Task: estimate the rev-vdW-DF2 result for antiparallel BL CaI2 in the AbC AcB → AbC BaC sliding transition (sites labeled bottom to top, uppercase for anions and lowercase for cations) (remark: not checked against measurements; sensitive to the choice of valence shells).
Answer: EDW (shear wall, FK model) 0.379 eV/nm, tensile domain wall energy (Frenkel-Kontorova model) 0.599 eV/nm and tensile soliton width (Frenkel-Kontorova model) 4.60 nm